Simulation summary

r2SCAN meta-GGA run on intermetallic Mn5Al2 (R-3m, No. 166) finished: magnetic moment = 1.25 μB/atom
rev-vdW-DF2 run on CuGeO5Sc2 (P3m1, No. 156) finished: magnetic moment = 0.06 μB/atom
MS-B86bl run on manganese nickel arsenide (MnNi2As) (P4/mmm, No. 123), -1.6% biaxial strain parallel to (001) finished: magnetic moment = 0.03 μB/atom
DFT (PBEsol) run on intermetallic HfMnRhFe (P-42m, No. 111) finished: magnetic moment = 1.05 μB/atom
TASK run on Ba3NiO4 (R-3c) finished: magnetic moment = 0.25 μB/atom
DFT (PBEsol) run on cesium rubidium rhodium oxide (Cs3RbRhO4) (Cm, No. 8), +1.8% [010]/[100] shear strain finished: magnetic moment = 0.33 μB/atom
DFT (PBEsol) run on intermetallic VRhAu (I4mm, No. 107), in the NbRhAu lattice finished: magnetic moment = 0.10 μB/atom
DFT (PBEsol) run on intermetallic TiFe3Al2 (P4/mmm, No. 123) finished: magnetic moment = 0.22 μB/atom
DFT (PBEsol) run on Mo3Co4Sn2 (P-3m1), +3.38% shear strain between [1-100] and [0001] finished: magnetic moment = 0.56 μB/atom
rVV10 run on intermetallic MnPd (P4/mmm, No. 123), under 3 GPa (remark: not the ground state) finished: magnetic moment = 2.18 μB/atom
MS2 run on Mg2Mn2S3Se (Cm, No. 8), uniaxial [001] strain of +3%, laterally clamped finished: magnetic moment = 0.00 μB/atom
r2SCAN+SOC run on cobalt iron arsenide (CoFeAs) (F-43m, No. 216) (remark: doubtful) finished: magnetic moment = 1.07 μB/atom
r2SCAN meta-GGA run on intermetallic MoZn2Cu (I4/mmm, No. 139) finished: magnetic moment = 0.31 μB/atom
HISS run on iron chromium oxide (Fe2Cr3O12) (P21/c, No. 14), in the Fe2Se3O12 lattice finished: magnetic moment = 0.59 μB/atom
DFT-LDA run on intermetallic CoAu7 (I4/mmm, No. 139), in the CoPd7 lattice finished: magnetic moment = 0.16 μB/atom
r2SCAN meta-GGA run on intermetallic CoRhAl6 (R3m, No. 160) finished: magnetic moment = 0.19 μB/atom
HSE06 hybrid DFT run on intermetallic Np2Ni2In (P4/mbm, No. 127), uniaxially strained by +1.2% along [110] (remark: not the ground state) finished: magnetic moment = 1.58 μB/atom
PBEsol+SOC run on Mg3MnO4 (Pmmm) finished: magnetic moment = 0.00 μB/atom
HSE12s run on intermetallic Fe2Co7Pt3 (Cm, No. 8) finished: magnetic moment = 1.83 μB/atom
HSE06 hybrid DFT run on Cl2CrF (Immm, No. 71), +2% biaxial strain parallel to (001) finished: magnetic moment = 0.75 μB/atom
DFT (PBEsol) run on plutonium dodecaboride (Fm-3m, No. 225) finished: magnetic moment = 0.32 μB/atom
DFT (PBEsol) run on thallium nickel scandium fluoride (TlNiScF6) (P312, No. 149) finished: magnetic moment = 0.22 μB/atom
DFT (PBEsol) run on V2AgO6 (P-1), at 8 GPa finished: magnetic moment = 0.00 μB/atom
PBEsol+SOC run on C3CrSiTi (P3m1, No. 156) finished: magnetic moment = 0.30 μB/atom